HSEsol run on Mg3Te2Se2 (P21/c) finished: total magnetic moment per atom = 0.00 μ_B/atom
DFT-r2SCAN run on TiNbO3N (P1) finished: cell volume per atom = 10.2 Å3/atom
r²SCAN+rVV10 run on cubic LiSb4Se4S4 (No. 216) finished: rigidity modulus = 12 GPa, modulus of elasticity = 33 GPa
r²SCAN with the gap of HSE06, with independent particles run on rhombohedral ZnIn2SnO6 (No. 146) finished: maximum principal index of refraction at λ = 633 nm = 2.05
DFT-r2SCAN run on cubic GeTe3O8 (No. 206) finished: cell volume per atom = 13.5 Å3/atom
r²SCAN+D4 run on BiScAlTe3 (R-3m) finished: cell volume per atom = 33.1 Å3/atom
r²SCAN+rVV10 run on orthorhombic SnSbP (No. 55) finished: maximum zone-center phonon frequency without the nonanalytic correction = 321 cm-1, strongest IR peak wavenumber = 292 cm-1, IR intensity ratio I_max/ΣI = 45 %, integrated molar absorption coefficient of the strongest IR line = 278 km/mol per formula unit, total integrated infrared absorption intensity per unit volume = 7.38 km/mol per Å³
DFT-r2SCAN run on orthorhombic LaTcO5 (No. 63) finished: density = 4.47 g/cm³, crystal binding energy relative to isolated atoms = 5.80 eV atom⁻¹
DFT (LDA) run on trigonal Rb3Au3Zn4 (No. 164), (0001) slab finished: surface energy σ = 0.23 J m⁻²
DFT-r2SCAN run on trigonal Nd3ON2 (No. 164), (01-11) slab finished: work function φ = 2.26 eV
DFT-r2SCAN run on tetragonal CaMnSn (No. 129) finished: largest local moment = 4.13 μB, μ0M = 0.00 T, energy advantage of parallel spin alignment over the best alternative arrangement = -219 meV per magnetic atom
r²SCAN+U run on triclinic Ti5V2O13 (No. 2) finished: density = 4.35 g/cm³, formation energy with respect to competing phases = 11 meV per atom
DFT-HSE06 run on Ca2ZnSb2O8 (C2/m) finished: calculated min. direct gap = 4.06 eV
DFT-PBEsol run on hexagonal Mo2GaB (No. 194) finished: total magnetic moment per atom = 0.00 μ_B/atom
r²SCAN+rVV10 run on AuAlTe2 (Ibam) finished: B0 = 24 GPa
DFT-HSE06 run on hexagonal B5PS (No. 186) finished: calculated band gap Eg = 2.45 eV
Boltzmann equation in PET-MAD, on a structure that the potential relaxed and DFT didn't run on cubic Rb4Pb3Ge (No. 218), temperature: 300 finished: κC/(κP + κC) at 300 K (phonon BTE, ML potential) = 37.13 %, four-phonon scattering rate normalized to the total rate for heat-carrying phonons at 300 K (BTE with MLP force constants) = 9.7 %, κ-weighted median phonon MFP (MLIP, BTE, 300 K) = 26.9 nm, MLIP lattice thermal conductivity in the a direction at 300 K from the phonon BTE = 0.21 W/mK, MLIP-based phonon thermal conductivity in the b direction at 300 K from Boltzmann transport theory = 0.21 W/mK, lattice contribution to the c-axis thermal conductivity at 300 K from Boltzmann transport theory with a machine learning potential (MLP) = 0.21 W/mK
DFT-r2SCAN run on monoclinic Sr2CdIrO6 (No. 14), (010) slab (remark: perhaps lowered by a distortion) finished: surface energy σ = 1.07 J m⁻²
DFT-r2SCAN run on orthorhombic La2Co3Al9 (No. 63) finished: formation energy = -0.44 eV atom⁻¹
r²SCAN+rVV10 run on cubic Lu4C3 (No. 220) finished: cell volume per atom = 15.4 Å3/atom
r²SCAN+rVV10 run on PbInSeI (Pmmn) finished: calculated band gap Eg = 1.07 eV
r²SCAN+rVV10 run on rhombohedral TiSnO3 (No. 160) finished: formation energy = -2.51 eV atom⁻¹
DFT-r2SCAN run on orthorhombic BaGaSi5 (No. 62) finished: formation energy = -0.18 eV atom⁻¹
DFT-r2SCAN run on cubic Ba2ZrNbO6 (No. 225) finished: density = 6.44 g/cm³, formation energy with respect to competing phases = 19 meV per atom, crystal binding energy relative to isolated atoms = 6.66 eV atom⁻¹, Fermi-level density of states = 0.23 per eV per atom